Computed values

1. orthorhombic AlGa3As2Sb2 [Cmm2, no. 35], B at the Al position (B_Al), site fraction 1/4: r2SCAN lattice constant a 8.280 Å, lattice constant b 8.267 Å, lattice constant c 5.858 Å, mean distance from the doped site to its 4 nearest neighbours 2.256 Å, change in volume per atom -2.913 %
2. tetragonal Mg-Ir-Cu compound Mg4IrCu [I422, no. 97]: r2SCAN lattice constant a 6.335 Å, lattice constant c 5.374 Å
3. orthorhombic SnZrS3Se [Imm2, no. 44], Pb at the Sn position (Pb_Sn), site fraction 1/4: r2SCAN lattice constant a 7.436 Å, lattice constant b 7.540 Å, lattice constant c 10.77 Å, mean distance from the doped site to its 6 nearest neighbours 2.768 Å, change in volume per atom 1.710 %
4. orthorhombic Cu3SbS4 [Pmn21, no. 31], Si at the Sb position (Si_Sb), site fraction 1/4: r2SCAN lattice constant a 7.465 Å, lattice constant b 6.486 Å, lattice constant c 6.220 Å, mean distance from the doped site to its 4 nearest neighbours 2.164 Å, change in volume per atom -2.733 %
5. rhombohedral CaGeTe2 [R-3m, no. 166], P at the Te position (P_Te), site fraction 1/14: r2SCAN lattice constant a 4.324 Å, lattice constant c 21.76 Å, mean distance from the doped site to its 6 nearest neighbours 2.812 Å, change in volume per atom -1.913 %
6. monoclinic Ag-Cu compound Ag2Cu [C2/m, no. 12], In at the Ag position (In_Ag) (site 3 of 3), site fraction 1/24: r2SCAN lattice constant a 4.088 Å, lattice constant b 4.112 Å, lattice constant c 16.68 Å, mean distance from the doped site to its 12 nearest neighbours 2.931 Å, change in volume per atom 0.703 %
7. orthorhombic In4Al3Sb7 (indium aluminum antimonide) [Imm2, no. 44]: r2SCAN lattice constant a 4.524 Å, lattice constant b 31.59 Å, lattice constant c 6.381 Å
8. Ga3AlN2P2 [R3m]: r2SCAN lattice constant a 3.519 Å, lattice constant c 34.84 Å
9. monoclinic Ni2Co2GeSi3 [Pm, no. 6], Fe at the Co position (Fe_Co) (10-fold site), site fraction 1/8: PBEsol lattice constant a 5.242 Å, lattice constant b 3.131 Å, lattice constant c 5.805 Å, mean distance from the doped site to its 10 nearest neighbours 2.472 Å, change in volume per atom -0.032 %
10. Sc2PSb [P4/mmm]: r2SCAN lattice constant a 3.975 Å, lattice constant c 5.629 Å, density 4.531 g/cm³, mean distance to the nearest neighbour 2.810 Å, mean distance from P to its 6 nearest neighbours 2.812 Å
11. rhombohedral Al4CdP4Se [R3m, no. 160]: r2SCAN lattice constant a 3.924 Å, lattice constant c 49.14 Å
12. SnGe4STe4 [Cm]: PBEsol lattice constant a 7.213 Å, lattice constant b 4.137 Å, lattice constant c 17.30 Å, density 6.170 g/cm³, mean distance to the nearest neighbour 2.783 Å, mean distance from Te to its 3 nearest neighbours 2.842 Å
13. monoclinic Sn2Ge7Si3 [Cm, no. 8], Al at the Si position (Al_Si) (next to 2 Ge and 2 Si), 16.7% Al doping: r2SCAN lattice constant a 15.29 Å, lattice constant b 4.028 Å, lattice constant c 9.760 Å, mean distance from the doped site to its 4 nearest neighbours 2.500 Å, change in volume per atom 0.614 %
14. monoclinic CuPdP2O7 [C2, no. 5], F at the O position (F_O) (site 3 of 4), site fraction 1/21: PBEsol (remark: not the ground state) lattice constant a 8.044 Å, lattice constant b 8.175 Å, lattice constant c 5.400 Å, mean distance from the doped site to its nearest neighbour 1.538 Å, change in volume per atom 5.321 %
15. tetragonal Ti-Co-Al compound Ti3Co4Al [P4/mmm, no. 123], Sn at the Al position (Sn_Al), site fraction 1/4: r2SCAN lattice constant a 4.198 Å, lattice constant c 5.937 Å, mean distance from the doped site to its 8 nearest neighbours 2.638 Å, change in volume per atom 1.728 %
16. rhombohedral Sc3InO (scandium indium oxide) [R-3m, no. 166], S at the O position (S_O), site fraction 1/7: r2SCAN lattice constant a 6.341 Å, lattice constant c 7.770 Å, mean distance from the doped site to its 6 nearest neighbours 2.389 Å, change in volume per atom 3.481 %
17. CuAu-ordered CuInS2 [P-4m2], Pt substituting for In, 1 in 8: r2SCAN lattice constant a 3.882 Å, lattice constant c 5.531 Å, mean distance from the doped site to its 4 nearest neighbours 2.369 Å, change in volume per atom -1.750 %
18. orthorhombic Ca2Rh4Sn3Sb (calcium rhodium tin antimonide) [C222, no. 21], Ga at the Sn position (Ga_Sn) (4-fold site), site fraction 1/9: r2SCAN lattice constant a 6.324 Å, lattice constant b 6.322 Å, lattice constant c 10.54 Å, mean distance from the doped site to its 4 nearest neighbours 2.508 Å, change in volume per atom -1.283 %
19. hexagonal La-Pd-Ga compound LaPd2Ga [P63/mmc, no. 194]: r2SCAN lattice constant a 4.435 Å, lattice constant c 9.672 Å, density 8.494 g/cm³, mean distance to the nearest neighbour 2.745 Å, shortest distance between two atoms 2.640 Å
20. tetragonal Mg4BaGeSi2 [P4/mmm, no. 123]: r2SCAN lattice constant a 4.616 Å, lattice constant c 8.620 Å
21. BaPd3Ge [Imma]: r2SCAN lattice constant a 5.770 Å, lattice constant b 9.383 Å, lattice constant c 8.050 Å
22. orthorhombic Ta-W-Mo compound Ta2W3Mo3 [Pmm2, no. 25], Ti at the Mo position (Ti_Mo) (next to 4 Mo, 2 Ta and 2 W), site fraction 1/12: r2SCAN lattice constant a 3.192 Å, lattice constant b 4.500 Å, lattice constant c 9.042 Å, mean distance from the doped site to its 8 nearest neighbours 2.756 Å, change in volume per atom -0.046 %
23. Au9Ga2Bi [P6/mmm]: r2SCAN lattice constant a 8.816 Å, lattice constant c 3.317 Å
24. monoclinic Ba-Ag-Ga compound Ba6Ag5Ga [C2/m, no. 12], Zn at the Ag position (Zn_Ag) (site 3 of 3), site fraction 1/10: r2SCAN lattice constant a 10.04 Å, lattice constant b 17.27 Å, lattice constant c 5.747 Å, mean distance from the doped site to its 14 nearest neighbours 3.756 Å, change in volume per atom -0.014 %